{"formula": "tetragonal (P42/nmc) Hf0.5Zr0.5O2 with Y on 6.25% of the cation sites, compensating vacancies on 1.56% of the O sites and uncompensated vacancies on 3.12% of the O sites", "case": "stress-free, one quasi-random Hf15Zr15Y2O61 cell", "xc": "r2SCAN", "remark": "not checked against measurements", "shortest edge of the pseudocubic cell [Å]": 5.091, "middle edge of the pseudocubic cell [Å]": 5.094, "longest edge of the pseudocubic cell [Å]": 5.183}